Simulation summary

Crystal  Case  Method  Remark  Mean optical permittivity
polar orthorhombic (Pca21) Hf0.5Zr0.5O2 with Lu on 18.8% of the cation sites and compensating vacancies on 4.69% of the O sites  stress-free, one quasi-random Hf13Zr13Lu6O61 cell  r²SCAN  not checked against measurements; the polar phase is strongly distorted  4.66
P21/c ZrO$_2$ with 3.12% of the cations replaced by Sr and 6.25% by Ta  fully relaxed Zr$_{29}$Ta$_2$SrO$_{64}$ supercell, one special quasi-random structure  LDA  not checked against measurements  5.33
(La, W)-codoped t-Hf$_{0.5}$Zr$_{0.5}$O$_2$ (P42/nmc) with dopants on 12.5% and 6.25% of cation sites, respectively  fully relaxed Hf$_{13}$Zr$_{13}$La$_4$W$_2$O$_{64}$ supercell, one special quasi-random structure  GGA-PBEsol  not checked against measurements; the tetragonal cell is distorted, and is tetragonal only on average  5.32
m-phase ZrO$_2$ (P21/c) with a cerium content of 3.12% of all cations  fully relaxed Zr$_{31}$CeO$_{64}$ supercell, one special quasi-random structure  GGA-PBEsol  not checked against measurements  5.37
tetragonal (P42/nmc) HfO2 with Al on 6.25% of the cation sites and Ta on 6.25% of the cation sites  clamped to the polar phase's (001) plane at 0% biaxial strain, in its own lowest orientation, one quasi-random Hf28Al2Ta2O64 cell  GGA-PBEsol  not checked against measurements; the tetragonal cell is distorted, and is tetragonal only on average  5.01
ZrO$_2$:(Al,Ta) in the polar Pca2₁ phase, on 12.5% and 12.5% of cation sites respectively  fully relaxed Zr$_{24}$Al$_4$Ta$_4$O$_{64}$ supercell, one special quasi-random structure  GGA-PBEsol  not checked against measurements  5.35
Hf$_{0.5}$Zr$_{0.5}$O$_2$:Sn (Pca2₁, Sn on 12.5% of cation sites)  fully relaxed Hf$_{14}$Zr$_{14}$Sn$_4$O$_{64}$ supercell, one special quasi-random structure  GGA-PBEsol  not checked against measurements  5.31
tetragonal (P42/nmc) ZrO2 with Al on 6.25% of the cation sites, Y on 6.25% of the cation sites and compensating vacancies on 3.12% of the O sites  stress-free, one quasi-random Zr28Al2Y2O62 cell  r2SCAN+rVV10  not checked against measurements  4.91